First-principles data

alpha-Al2O3 [R-3c], F on O's site next to Mg on Al's site, charge +1, spin 1/2, about C1 symmetry, nucleus: Al with 6 O at 1.82 to 2.08 Å, 2.08 Å from the atom with the most spin; HSE06 (remark: HSE06, which gave the structure, may spread the hole too far; the isotropic part lacks core polarization); principal ²⁷Al hyperfine coupling of smallest magnitude: -7.60 MHz; intermediate-magnitude principal value of the ²⁷Al hyperfine tensor: -10.1 MHz; largest-magnitude principal component of A(²⁷Al): -10.5 MHz
cubic copper [Fm-3m], (100) cleavage with Cr replacing Cu atoms at the fracture plane, 3.92 Cr atoms/nm² (1 per 4 primitive surface cells), charge-neutral supercell, cleaved between atomic layers 1.79 Å apart; PBEsol on rescaled r²SCAN geometries (remark: not checked against measurements); change in work of separation per Cr solute atom vs. the undoped crystal, without surface relaxation: 0.16 eV; critical stress σc for rigid cleavage, estimated at the r²SCAN peak-stress opening: 25.1 GPa; peak traction change Δσ_max/σ_max,0 relative to the pure crystal (estimated at the r²SCAN peak opening): 0.8 %
P-4m2 phase of Si3Ge with antimony substituted for 1.04% of its silicon atoms (3.8×10²⁰ dopants per cm³), chemically ordered alloy, supercell of neutral dopants, mm2 dopant site with 2 Si and 2 Ge nearest neighbors, lattice constants from undoped r2SCAN, SOC not included; TASK on r²SCAN geometries (remark: not checked against measurements; another form is close in energy, and other methods may prefer it); number of conduction electrons per impurity atom: 1
O vacancy close to the In0.5Ga0.5As(110)/Al2O3 interface, 2.5 Å into the amorphous Al2O3 from interface 2, the lower (110) face of In0.5Ga0.5As against Al2O3, at a site bonded to 3 Al; HSE06 (remark: one site in one model; includes a wider rearrangement of the stack; not converged with the cell's size; a lower structure may be missing; this method missed its lab check); trap energy ET − EV for the +2/0 transition, with respect to the In0.5Ga0.5As valence band: 0.12 eV; thermodynamic transition level (+2/0), energy below the conduction band edge of In0.5Ga0.5As: 0.40 eV; trap energy ET − EV for the +2/0 transition, with respect to the a-Al2O3 valence band: 3.53 eV; separation between the amorphous Al2O3 conduction-band edge and the +2/0 trap level, EC − Et: 1.91 eV
antipolar o-Hf0.5Zr0.5O2 (Pbca) doped with 6.25 cat.% La and with Cl on 3.12% of the anion sites, zero stress, one Hf15Zr15La2O62Cl2 special quasirandom structure (SQS); r²SCAN+rVV10; cell volume per cation: 34.57 Å³
amorphous-phase Zn2SiO4, reaction Zn-O + CH3OH → Zn-OCH3 + H-O of one molecule with one Zn-O bond, at one 1.94 Å bond chosen for a low-lying TS, where the attacked Zn has 4 O neighbors and the leaving O has 1 Si and 2 Zn, at 91° and 164° to the bond; transition-state theory on r²SCAN+rVV10 (remark: not checked against measurements; a learned potential made the glass; other bonds change too; the search is unsure in glasses with a metal; includes the molecule's move from another atom, where it may react more easily; rough, as the saddle's unstable mode wasn't resolved; the attacked bond doesn't fully break; no tunnelling or back reaction); log10 of the first-order rate constant in s⁻¹ at 400 °C for a molecule adjacent to the bond: 9.3; log10 of the first-order rate constant in s⁻¹ at 900 °C for a molecule adjacent to the bond: 10.6
perovskite BaTiO3 with 2 K on the Ba site and 2 Nb on the Ti site in 8 formula units, disorder modeled by one quasirandom supercell at zero stress; PBEsol (remark: not checked against measurements); energy of formation from the perovskites, 0.75 BaTiO3 + 0.25 KNbO3: 32.7 meV per formula unit
silicon, Ca_Si defect; HSE06 (remark: a charge may not be stable; not converged with the cell's size); ZPL (h⁺ capture at q = -1): 0.60 eV
transition state in the aqueous oxidation of the Ge-Ge bond of GeH2(GeH3)-GeH3 (a cluster model of germanium) by HO2⁻, 4 further explicit waters, etchant at 1 mol/L, one-step oxidation; at this point: 2 Ge-O bonds form, Ge-Ge breaks, O-O breaks and H transfer; ωB97M-V/SMD//B3LYP-D4 (remark: probably too high, as this functional overestimates saddles with a long O-O bond); Ge-Ge WBO (bond to leaving group): 0.70; partial charge on the central Ge from IAO population analysis: 0.27 e; net atomic charge of the leaving Ge from IAO population analysis: 0.38 e; Wiberg index for the partially formed Ge-O bond: 0.31
gaseous BHEt, name: ethylhydridoboron; G0W0@ωB97X-D3(BJ)//ωB97X-D3(BJ) (remark: not checked against measurements); IE of occupied level 1, numbered from the top with degenerate levels merged: 8.1 eV; IE of occupied level 2, numbered from the top with degenerate levels merged: 12.0 eV; IE of occupied level 3, numbered from the top with degenerate levels merged: 12.2 eV; IE of occupied level 4, numbered from the top with degenerate levels merged: 13.0 eV; IE of occupied level 5, numbered from the top with degenerate levels merged: 13.3 eV; IE of occupied level 6, numbered from the top with degenerate levels merged: 15.0 eV
amorphous MgAl2O4, one Kr atom, at one cell's bottleneck, in a ring of 5 Al, 1 Mg and 6 O atoms, centred 1.3 Å from the nearest atom of the undisturbed glass, closest contact Kr to O 2.50 Å; r²SCAN on r²SCAN+rVV10 geometries (remark: not checked against measurements; a learned potential made the glass; bonds of the glass change; a lower path may be missing); permeation barrier (highest point on the lowest-barrier path through the glass, relative to the free gas): 6.03 eV; migration barrier from the lowest-energy site to the highest saddle point on the most favorable path through the glass: 3.59 eV
amorphous In-Ga-Zn oxide (In:Ga:Zn = 2:3:1), Ga atom (bonded to 5 O at 1.85 to 2.02 Å), defect-free, quenched sample 8; r²SCAN with semicore states (remark: such values missed their lab check; a learned potential made the glass); C_Q (e²qQ/h) of ⁷¹Ga: -15.0 MHz